Ag<sub>3</sub>TaSe<sub>4</sub> [P-43m] by rMS-RPBEl => hole effective mass m<sub>h</sub>* harmonically averaged over directions 0.676 m0
MgY<sub>2</sub>Te<sub>4</sub> [R-3m] by r2SCAN+rVV10+SOC => hole effective mass m<sub>h</sub>* harmonically averaged over directions 0.581 m0
TiSi<sub>3</sub>C<sub>4</sub> [P-4m2] by GFN1-xTB (tight binding) => hole effective mass m<sub>h</sub>* harmonically averaged over directions 1.222 m0, G<sub>VRH</sub> 85.66 GPa, modulus of elasticity (Hill average) 222.6 GPa, elastic stiffness c11 362.8 GPa, elastic stiffness c12 75.36 GPa
Cd<sub>4</sub>Mg<sub>2</sub>Se<sub>3</sub>STe<sub>2</sub> [C2] by PBEsol+D3(BJ) => hole effective mass m<sub>h</sub>* harmonically averaged over directions 0.245 m0
HfGeSi<sub>2</sub>O<sub>8</sub> [Immm] by MS0 => hole effective mass m<sub>h</sub>* harmonically averaged over directions 1.564 m0
CaMgIn<sub>4</sub>O<sub>8</sub> [Pm] by r2SCAN+D4 (remark: doubtful) => hole effective mass m<sub>h</sub>* harmonically averaged over directions 2.529 m0
CsAuZnTeSe [C2/m] by r2SCAN+D4 => hole effective mass m<sub>h</sub>* harmonically averaged over directions 0.675 m0, mixing energy relative to CsAuZnSe<sub>2</sub> and CsAuZnTe<sub>2</sub> in the Cmme structure 7.588 meV/atom
Ba<sub>3</sub>Sr<sub>3</sub>P<sub>3</sub>I<sub>2</sub>Cl [Cm] by GGA-PBEsol (remark: doubtful) => hole effective mass m<sub>h</sub>* harmonically averaged over directions 2.213 m0